DFT results

Compound; System; Method; Remark; Bond-averaged F-Ru ICOHP for added F atoms with Ru coordination number 3 [eV]; avg. F-Ru bond order from ICOBI, added F on 3 Ru
ruthenium (10-10) surface, bare before adsorption, with 26.2 × 10¹⁴ F atoms/cm² adsorbed; 0.92 nm² supercell; r²SCAN+rVV10; "a rebuilt layer, which a real surface needn't reach; from a provisional projection; its electronic state is in doubt; r2SCAN+rVV10's magnetism here may be an artefact"; -1.56; 0.17